When the gas-phase unimolecular decomposition of the OsO₃ cation to OsO₂ + O⁺ is calculated with ωB97M-V//ωB97X-D3(BJ) (remark: not checked against measurements), the dissociation energy at 0 K is 8.40 eV.

We ran ωB97M-V//ωB97X-D3(BJ) on the gas-phase dissociation SiCl2(OiPr)⁺ → SiCl2⁺ + OiPr (remark: not checked against measurements) and found that its dissociation energy at 0 K is 5.63 eV.